| compound | space group | system | functional | V/N [Å3/atom] |
|---|---|---|---|---|
| ZnSr | P6_3/mmc | - | r2SCAN+rVV10 | 34 |
| LaTi0.75Y0.25O3 | Pnma | random mixed crystal | r2SCAN+U | 13 |
| Cr0.75Fe0.25B4 | Pnnm | random mixed crystal | r²SCAN | 7 |
| 3R-molybdenum sulfide selenide | - | - | r2SCAN+rVV10 | 19 |
| LaIn0.25Sc0.75O3 | Pnma | random mixed crystal | r²SCAN | 14 |
| Ga0.75Mo0.25N | P6_3mc | random mixed crystal | r²SCAN | 12 |
| Ga0.875Mo0.125P | F-43m | random mixed crystal | r²SCAN | 20 |
| Sc0.5Hf0.5Ru | Pm-3m | random mixed crystal | r²SCAN | 17 |